Compound & Space group & System & Method & Remark & Result \\
\hline
MgAg₂SnSe₄ & I4̄ & point defect Pb_Ag (site 2 of 2), 1 in 8 & PET-OMAD-S (machine-learned potential) & - & substitution energy E_sub 0.14 eV \\
Sr2PbO4-type cadmium orthostannate & - & point defect Alᵢ⁰, 28-atom cell, from the pure elements & optB88-vdW & doubtful: it includes the strain energy of another functional's geometry & defect formation energy 0.88 eV \\